| crystal | space group | system | method | remark | result |
|---|---|---|---|---|---|
| an O vacancy near the interface of orthorhombic Hf0.5Zr0.5O2(100) on amorphous SiO2 | - | 1.8 Å into the amorphous SiO2 from interface 1, total charge 0, reaction: Si-Si + H2 → Si-H + H-Si | r2SCAN | one path at one site in one model; not checked against measurements | forward activation energy 2.34 eV |
| diffusion of the Al vacancy along the Σ3 (112)[1-10] symmetric tilt grain boundary in L12 Al3Sc | - | - | RPBE | not checked against measurements | E_segr vs the same defect in bulk Al3Sc (<0 = bound) -0.19 eV |
| the reaction Co(Me-amd)* + H* → Co* + HMe-amd* on Co/Si-terminated CoSi(100) | - | HMe-amd: N,N'-dimethylacetamidine, Me-amd: N,N'-dimethylacetamidinate | RPBE//rev-vdW-DF2 | the saddle is only one stage's, and another may be higher; DFT didn't follow the whole path | Ea relative to separately adsorbed reactants 1.74 eV |
| Hf(CH2)* → Hf* + CH2* on the Hf/N-terminated HfN(100) surface | - | - | harmonic transition-state theory on RPBE//rev-vdW-DF2 | the program warned about an electronic state | log₁₀ of the forward rate constant kf (s⁻¹) at 200 °C -8.1; log₁₀ of the forward rate constant kf (s⁻¹) at 300 °C -4.5; log₁₀ of the forward rate constant kf (s⁻¹) at 400 °C -1.9; log10(k_rev/s⁻¹) at 300 °C, per site at unit coverages 9.3 |
| RuO4* → RuO3* + O* on Ru(0001) already carrying 7.9 × 10¹⁴ CO/cm² | - | lateral cell area: 1.02 nm² | rev-vdW-DF2 | this method missed its lab check on clean surfaces' barriers; the clean surface's value is doubtful; the top lies below the separated reactants or products | change in transition-state energy from the clean surface, with both energies relative to the gas 0.94 eV |
| SiF2* on Si-precovered Mo(110), 14.3 Si nm⁻² | - | lateral cell area: 1.12 nm² | RPBE//rev-vdW-DF2 | the same calculation in rev-vdW-DF2 missed its lab check on clean surfaces | adsorption energy, with more negative values meaning stronger binding -1.21 eV; ΔE_ads relative to the clean surface (positive = weaker adsorption) 0.71 eV |
| interstitial O in amorphous In-Zn oxide (In:Zn = 1:5) | - | at a site where it rests at charge 0 as a peroxide ion, with O bonded to Zn at 1.99 Å, Zn at 2.01 Å, Zn at 2.30 Å, and O bonded to Zn at 1.96 Å, Zn at 2.05 Å | r2SCAN | a learned potential made the glass; not checked against measurements, and a related check on crystals missed; a single hole may be bound too weakly; one site in one model | Ec − ε(0/-1) 0.09 eV; ε(0/-1) − Ev 0.76 eV |
| hydroxylated monoclinic HfO2(-111), with 2.3 terminal OH and 2.3 bridging OH per nm², after adsorbing 6.1 HF per nm² | - | removal of one surface atom as HfF4(g), 1.31 nm² cell | HSE06//r²SCAN+rVV10 | not checked against measurements; a rebuilt layer, which a real surface needn't reach; an upper bound | energy of removal at the most favourable site found, using surface ligands where any are needed 5.44 eV |
| L12 PdCu3 | #221 | - | r2SCAN | not checked against measurements | specific Sharvin conductance, (001) plane 0.887 ×10¹⁵ S/m²; specific Sharvin conductance, (110) plane 0.958 ×10¹⁵ S/m²; specific Sharvin conductance, (111) plane 0.931 ×10¹⁵ S/m²; ballistic conductance per area, mean over all planes 0.927 ×10¹⁵ S/m² |
| a shorted capacitor of wurtzite Al0.75Y0.25N (0001) between N-ended NbN(111) electrodes | - | 8 cation planes thick, ordered alloy with zigzag chains of the rarer cation, rock-salt NbN strained to fit the film, abrupt single-domain model, planes counted from the interface that the polarization points away from | r²SCAN+rVV10 | not checked against measurements; the electrode is strained by up to 7.4%; an electrode reconstructed | out-of-plane component of the cation–anion relative polar displacement for cation layer 1 0.43 Å; out-of-plane component of the cation–anion relative polar displacement for cation layer 2 0.57 Å; out-of-plane component of the cation–anion relative polar displacement for cation layer 3 0.56 Å; out-of-plane component of the cation–anion relative polar displacement for cation layer 4 0.56 Å; out-of-plane component of the cation–anion relative polar displacement for cation layer 5 0.56 Å; out-of-plane component of the cation–anion relative polar displacement for cation layer 6 0.56 Å |
| layered hexagonal phase of Ga0.75Sc0.25N with an yttrium cation fraction of 16.7%, constrained to stay flat | - | fully relaxed Ga28Sc12Y8N48 supercell, one special quasi-random structure | HSE06 on r²SCAN+rVV10 geometries | this method missed its lab check | calculated energy gap (counting any defect levels) 2.42 eV |
| gas-phase dissociative electron attachment e⁻ + Nb(NEt2) → Nb + NEt2⁻ | - | - | B2GP-PLYP-D3(BJ)//ωB97X-D3(BJ) | not checked against measurements | 0 K thermochemical threshold energy 2.89 eV |
| InGaZnO4 (amorphous) | - | one He atom, at the limiting constriction of one cell, ringed by 1 Ga, 2 In, 1 Zn and 4 O atoms, centre 1.52 Å from the nearest atom of the unperturbed matrix, nearest contact He–O at 2.07 Å, in the transition state | r²SCAN+rVV10 | a learned potential made the glass | maximum guest harmonic frequency in the frozen-host approximation 720 cm-1; 2nd highest harmonic normal-mode frequency of the gas species with the glass network fixed 520 cm-1 |
| monoclinic Pt3Si | - | - | rev-vdW-DF2 | - | energy of a Pnma polymorph relative to this structure 0.009 eV/atom |
| amorphous In-Ga-Zn oxide (In:Ga:Zn = 1:3:6) | - | Zn atom (bonded to 3 O and 1 H; to 4 O without the defect; 1.84 Å from the defect) (the higher in shift of 2 such) at an O vacancy holding one H (charge +1; as H on metal; the missing O was bonded to 1 Ga and 3 Zn; nearest metals Zn at 1.7 Å, Zn at 1.9 Å, Zn at 2.2 Å, Ga at 2.9 Å and Zn at 2.9 Å) | r2SCAN | not checked against measurements; a learned potential made the glass; without the cell's charged background, about 0.2 eV higher per unit of positive charge; with the core hole its sign may differ | Zn 1s XPS binding energy shift (initial-state approximation) referenced to the mean of all Zn sites in the defect-free film 0.68 eV; initial-state ΔBE(Zn 1s) vs. the same atom without the defect 0.55 eV |
| freestanding Hf0.5Zr0.5O2 membrane with (001) faces and 6 cation layers, derived from the centrosymmetric Pbcn polymorph | - | indices in the a, b, c = 5.0, 5.7, 5.2 Å setting, Hf/Zr alternating plane by plane, after adsorption of 1 H2O per side per 28 Å² cell | r²SCAN+rVV10 | not checked against measurements | surface stress along the 4.95 Å cell edge (tensile positive) 0.76 N/m; surface stress ⊥ 4.95 Å cell edge (+ tensile, − compressive) -0.82 N/m; unsigned shear surface stress along the cell's 4.95 Å side 0.82 N/m |
| neutral loss of F from rearranged gaseous InF3(C2H4)⁺ yielding the fragment ion InF2(C2H4)⁺ | - | - | ωB97M-V//ωB97X-D3(BJ) | not checked against measurements | dissociation energy D_0 2.15 eV |
| wurtzite AlN with 20.8% B on the cation sublattice | - | fully relaxed Al38B10N48 supercell, one special quasi-random structure | PBEsol | not checked against measurements | unit-cell dimension a 3.002 Å; c lattice parameter 4.817 Å |
| clean Si(001)-2×1 | - | reaction C2H2(g) → C2H2* (addition to dangling bonds; one C atom bonds to each site) at neighbouring atoms of two dimers in one row (bare Si and bare Si), 2.36 nm² cell | transition-state theory on r²SCAN+rVV10 | this method missed its lab check on barriers; a barrierless path may exist; a higher saddle may lie on the way; a state with two lone dangling bonds may have a lower, spin-polarized form; other bonds change too; the saddle may be that of another motion | log10 of the rate in s⁻¹ per unoccupied site for gas-phase reactant at 1 Torr crossing the barrier at 1000 °C 4.8; lg(k/s⁻¹), path start → TS, at 400 °C 8.9; lg(k/s⁻¹), path start → TS, at 600 °C 10.1; lg(k/s⁻¹), path start → TS, at 800 °C 10.8; lg(k/s⁻¹), path start → TS, at 1000 °C 11.3 |
| reaction 7 Al(CH3CH(CH2)CH3)3(g) + TiBr4(g) → Al3Ti(s) + 4 Al(CH3CH(CH2)CH3)2Br(g) + 13 CH3C(CH2)CH3(g) + 13/2 H2(g) | - | - | RPBE//rev-vdW-DF2 | this method missed its lab check, putting depositions too far uphill | E_elec(products) − E_elec(reactants) 4.39 eV; reaction free energy at 200 °C with each gas at 1 bar -8.49 eV; reaction free energy at 300 °C with each gas at 1 bar -10.78 eV; reaction free energy at 400 °C with each gas at 1 bar -13.09 eV |
| Si_Ga with added H near the a-Al2O3/a-InGa3Zn2O8 interface | - | distance from interface 1 into the amorphous InGa3Zn2O8: 2.0 Å | r2SCAN | one site in one model; the passivant doesn't stay bonded at the defect; its depth differs with its charge; not checked against measurements | H binding energy with EF at the valence band edge of a-InGa3Zn2O8 (free-atom reference, positive = bound) 4.49 eV; E_bind of H (isolated-atom reference, positive = stable against loss of the atom), EF at mid-gap of amorphous InGa3Zn2O8 3.63 eV; energy gain on capture of a free H atom (positive if bound), Fermi level at the a-InGa3Zn2O8 conduction band minimum 2.78 eV |
| amorphous indium gallium zinc oxide with an atomic ratio of In:Ga:Zn = 3:2:1 | - | O atom (bonded to 2 In, 1 Ga and 1 Zn; 2.60 Å from the defect) at an O vacancy (charge +2; the missing O was bonded to 2 In and 2 Ga; nearest metals In at 2.2 Å, Ga at 2.2 Å, Ga at 2.3 Å, In at 2.4 Å and In at 3.0 Å) | r2SCAN | not checked against measurements; a learned potential made the glass; includes a lasting rearrangement of the glass; without the cell's charged background, about 0.2 eV higher per unit of positive charge; with the core hole its sign may differ | O 1s XPS binding energy shift (initial-state approximation) referenced to the mean of all O sites in the defect-free film 0.03 eV; initial-state ΔBE(O 1s) vs. the same atom without the defect -0.23 eV |
| elementary step Ir(CH2CHCH2)(CO)3* → Ir(CH2CHCH)(CO)3* + H* at the Al/Ir-terminated (110) surface of IrAl | - | - | harmonic transition-state theory on optB88-vdW//rev-vdW-DF2 | the same calculation in rev-vdW-DF2 missed its lab check on barriers | log₁₀ of the forward rate constant kf (s⁻¹) at 200 °C 4.5; log₁₀ of the forward rate constant kf (s⁻¹) at 300 °C 6.1; log₁₀ of the forward rate constant kf (s⁻¹) at 400 °C 7.2; log10(k_rev/s⁻¹) at 300 °C, per site at unit coverages 5.6; log10 of the reaction probability per incident gas molecule at 300 °C 0.0 |
| bare C54-phase TiSi2(001) | - | C atom (bonded to O, and to 2 Si and Ti of the surface) of intact adsorbed CO, 0.64 nm⁻² coverage | r²SCAN+rVV10 | the thin slab distorts; the surface is metastable, as it has a lower form | internuclear distance of the carbon-oxygen bond 1.32 Å; d_min(C_ads–Si_surf) 1.90 Å; distance from C to the farthest surface Si atom bonded to it 1.91 Å; C–Ti bond length to the surface 2.19 Å; vertical position with respect to the top non-H surface atom prior to adsorption 1.1 Å |
| α-quartz SiO2 | - | Cu(i)-C(O) associate, charge -1, atom: O with 1 Si at 1.57 Å and 1 Cu at 1.79 Å, 1.8 Å from the defect | r²SCAN ΔSCF | such values missed their lab check | O 1s XPS chemical shift relative to the defect-free host -3.03 eV; initial-state contribution to the O 1s core-level shift relative to the perfect crystal -2.42 eV; final-state contribution to the O 1s core-level shift relative to the perfect crystal -0.61 eV |
| Y(MeCp)3 adsorbed on hydroxylated α-Al2O3(0001), with 15.3 bridging OH per nm² | - | non-dissociative adsorption, θ = 0.73 nm⁻² | r²SCAN+rVV10 | - | energy cost of deforming the surface to its adsorbed geometry 0.02 eV; adsorbate distortion energy 0.08 eV; adsorbate-slab interaction energy, excluding deformation energies -1.04 eV; E_ads,nl (nonlocal dispersion part of the adsorption energy) -0.69 eV |
| NiSi | #62 | unsupported 0.84-nm-thick nanosheet with (001) faces, made, 12 atomic layers thick, terminated on each side by Si 0.59 Å above the next Ni plane before relaxation, ordered top-side N adsorption at 5.9×10¹⁴ atoms/cm², [010] transport at 300 K | RPBE on rescaled r²SCAN geometries | not checked against measurements | G_ball/W 7.01 G₀/nm; Sharvin conductance per unit area 0.640 ×10¹⁵ S/m²; ballistic conductance per area normalized to the bulk value 1.14; σ/σ_bulk in the constant relaxation time approximation with τ = τ_bulk 0.842 |
| proton dissociation step [AuCl(H2O)3]^2+ <=> [AuCl(OH)(H2O)2]^+ + H^+ in water | - | - | r²SCAN-D4/SMD//B3LYP-D4 with 12 explicit outer waters | the same calculation in ωB97M-V/SMD missed its lab check; the method's mean absolute error on like measurements is 2.6 log units | pKa value at 25 °C -3.2 |
| gas-phase reaction Hf(NMe2)3(OMe) → Hf(NMe2)3 + OMe | - | - | ωB97M(2)//PBE0-D3(BJ) | not checked against measurements | bond-breaking enthalpy at 298 K 506.1 kJ mol⁻¹ |
| amorphous indium gallium zinc oxide with an atomic ratio of In:Ga:Zn = 5:1:6 | - | O atom (bonded to 3 In and 1 Zn; 3.88 Å from the defect) at interstitial H (charge -1; as a hydroxyl; nearest metals Zn at 2.4 Å, Zn at 2.5 Å, In at 2.7 Å, Zn at 2.9 Å and Zn at 3.3 Å) | r2SCAN | not checked against measurements; a learned potential made the glass; it may ionize in a larger cell; metals trap two of the electrons, and in HSE06 such forms are almost never as stable as charge +1; without the cell's charged background, about 0.2 eV higher per unit of positive charge; with the core hole its sign may differ | O 1s XPS binding energy shift (initial-state approximation) referenced to the mean of all O sites in the defect-free film 0.41 eV; initial-state ΔBE(O 1s) vs. the same atom without the defect 0.07 eV |
| gas-phase dissociation GeH2(vinyl) → GeH2 + C2H3 | - | - | PBE0-D3(BJ)//ωB97X-D3(BJ) | not checked against measurements | bond dissociation energy (BDE) at 0 K 2.63 eV |
| TiN (100), bare | - | reaction MoO2Br2 → MoO2Br* + Br* at a full inhibitor layer of butanethiol (bound by BuSH → C4H9S* + ½ H2; 5.6 per nm²), slab cell with a surface area of 1.78 nm² | optB88-vdW//r²SCAN+rVV10 | not checked against measurements; from a constrained structure, not a true saddle; other bonds change too; the inhibitors move aside, over an unknown barrier; the reference layer relaxed to a lower form; the top may be a constrained point on the way into the layer | ΔETS (vs. separated reactants) 0.86 eV; ETS(inhibited) − ETS(uninhibited), each at its best site 4.57 eV |